DFT results

| crystal | symmetry | case | functional | remark | transition level above the valence band top at a hydrostatic volume change of -1.5% (0/-1) [eV] | transition level above the valence band top at a hydrostatic volume change of +1.5% (0/-1) [eV] | transition level above the valence band top at -2% biaxial strain in the (001) plane (0/-1) [eV] | transition level above the valence band top at +2% biaxial strain in the (001) plane (0/-1) [eV] | transition level above the valence band top at -1% strain under uniaxial stress along [100] in the most favourable orientation (0/-1) [eV] | transition level above the valence band top at +1% strain under uniaxial stress along [100] in the most favourable orientation (0/-1) [eV] |
|---|---|---|---|---|---|---|---|---|---|---|
| alpha-Al2O3 | R-3c | Ca on Al's site next to Y on Al's site, in its lowest form at each charge | HSE06 | the supercell may bias an open shell's anisotropy; not checked against measurements | 1.210 | 1.177 | 1.221 | 0.985 | 1.206 | 1.174 |